formula, case, method, remark, highest harmonic vibrational frequency of the defect atoms (host fixed) [cm⁻¹], Bader charge on that F atom [e]
fluorine incorporated in place of oxygen in the amorphous InGaZnO₄ network, "charge -1, as a fluoride ion, with two electrons trapped near it, with F bonded to Ga at 2.14 Å, In at 2.17 Å, In at 2.46 Å, In at 2.52 Å", r²SCAN, a learned potential made the glass, 387, -0.81